Computed values

Formula  System  Method  Remark  Result
low-density amorphous structure of InGaZnO4 at 5.53 grams per cubic centimetre  O atom (neighbours In at 2.07 Å (which has 6 O), In at 2.10 Å (5 O), In at 2.12 Å (5 O); 2.43 Å from the defect) at an O vacancy (charge +2; the missing O was bonded to 2 In, 1 Ga and 1 Zn; nearest metals Zn at 2.2 Å, In at 2.5 Å, In at 2.6 Å, Ga at 3.0 Å and Ga at 3.3 Å)  LAK ΔSCF on r2SCAN geometries  not checked against measurements; a learned potential made the glass; includes a lasting rearrangement of the glass; without the cell's charged background, about 0.2 eV higher per unit of positive charge  ΔBE(O 1s) relative to the O mean in the defect-free film -0.92 eV
gas-phase dissociation SnMe(OH)2 → SnMe(OH) + OH  -  PBE0-D3(BJ)//ωB97X-D3(BJ)  not checked against measurements  D_0 2.40 eV
CsCl-type PdLu  geometry optimized at the r²SCAN level  DFT (PBEsol)  -  ballistic conductance per unit area across the (001) plane 0.796 ×10¹⁵ S/m²; ballistic conductance per unit area across the (110) plane 0.897 ×10¹⁵ S/m²; ballistic conductance per unit area across the (111) plane 0.938 ×10¹⁵ S/m²
wurtzite AlN with Zn on 12.5% of the cation sites and compensating vacancies on 4.17% of the N sites  stress-free, one quasi-random Al42Zn6N46 cell  r2SCAN+rVV10  -  mean Z*⊥(Al), perpendicular to c 2.52 e; mean transverse (Born) effective charge Z*T of Al for displacement and polarization along c 2.66 e; mean Z*⊥(Zn), perpendicular to c 1.59 e; mean transverse (Born) effective charge Z*T of Zn for displacement and polarization along c 1.78 e; mean Z*⊥(N), perpendicular to c -2.51 e; mean transverse (Born) effective charge Z*T of N for displacement and polarization along c -2.66 e